Simulation summary

PuIn (P4/mmm) by WC => magnetic moment per atom 2.82 Bohr magnetons per atom